Simulation summary

Nitrogen-site sulfur paired with aluminum-site titanium in wurtzite AlN (charge +1, spin 1/2, about Cs symmetry, nucleus: N with 3 Al at 1.86 to 1.88 Å and 1 Ti at 1.99 Å, 1.99 Å from the atom with the most spin, mean of 2 alike) was studied in HSE06, where its principal component of A(¹⁴N) with the smallest absolute value equals 0.81 MHz, its ¹⁴N A-tensor eigenvalue of intermediate magnitude equals -3.27 MHz, its principal ¹⁴N hyperfine coupling constant of largest magnitude equals -3.82 MHz and its core spin-polarisation contribution to the ¹⁴N Fermi contact term equals -0.57 MHz.
Within HSE06, oxygen-site fluorine paired with oxygen-site nitrogen in hafnon (HfSiO₄) (charge -1, spin 1/2, about Cs symmetry, nucleus: N with 1 Si at 1.63 Å and 2 Hf at 2.06 to 2.08 Å, part of the defect, 1.63 Å from the atom with the most spin) (remark: this charge is never the stable one) is found to have a principal component of A(¹⁴N) with the smallest absolute value of 17.0 MHz, a ¹⁴N A-tensor eigenvalue of intermediate magnitude of 17.4 MHz, a principal ¹⁴N hyperfine coupling constant of largest magnitude of 28.6 MHz and a core spin-polarisation contribution to the ¹⁴N Fermi contact term of -3.11 MHz.
Boron-site manganese in BN in F-43m (charge -1, spin 5/2, about Td symmetry, nucleus: N with 3 B at 1.50 Å and 1 Mn at 1.86 Å, 1.86 Å from the atom with the most spin, mean of 4 alike) was studied in HSE06, where its principal component of A(¹⁴N) with the smallest absolute value equals 0.87 MHz, its ¹⁴N A-tensor eigenvalue of intermediate magnitude equals -1.38 MHz, its principal ¹⁴N hyperfine coupling constant of largest magnitude equals -1.38 MHz and its core spin-polarisation contribution to the ¹⁴N Fermi contact term equals -0.63 MHz.
Bi on Si's site in Si2N2O in Cmc21 (charge -2, spin 1/2, about C1 symmetry, nucleus: N with 3 Si at 1.72 to 1.74 Å, 3.18 Å from the atom with the most spin) was studied in HSE06 (remark: this charge is never the stable one), where its principal component of A(¹⁴N) with the smallest absolute value equals 12.2 MHz, its ¹⁴N A-tensor eigenvalue of intermediate magnitude equals 12.2 MHz, its principal ¹⁴N hyperfine coupling constant of largest magnitude equals 18.4 MHz and its core spin-polarisation contribution to the ¹⁴N Fermi contact term equals -1.75 MHz.
Gallium-site cadmium paired with a gallium self-interstitial in α-GaN (charge +1, spin 1/2, about Cs symmetry, nucleus: N with 4 Ga at 1.94 to 1.95 Å, 5.01 Å from the atom with the most spin, mean of 2 alike) was studied in HSE06 (remark: this charge is never the stable one), where its principal component of A(¹⁴N) with the smallest absolute value equals 3.76 MHz, its ¹⁴N A-tensor eigenvalue of intermediate magnitude equals 3.76 MHz, its principal ¹⁴N hyperfine coupling constant of largest magnitude equals 4.97 MHz and its core spin-polarisation contribution to the ¹⁴N Fermi contact term equals -0.32 MHz.
Lanthanum-site aluminum paired with oxygen-site nitrogen in hexagonal La₂O₃ in P-3m1 (charge +2, spin 1/2, on the O site with 4 La at a mean 2.39 Å, about C1 symmetry, nucleus: N with 1 O at 1.37 Å, 1 Al at 1.94 Å and 2 La at 2.65 to 2.88 Å, part of the defect and with the most spin) was studied in HSE06, where its principal component of A(¹⁴N) with the smallest absolute value equals -6.05 MHz, its ¹⁴N A-tensor eigenvalue of intermediate magnitude equals -8.49 MHz, its principal ¹⁴N hyperfine coupling constant of largest magnitude equals 95.3 MHz and its core spin-polarisation contribution to the ¹⁴N Fermi contact term equals -33.9 MHz.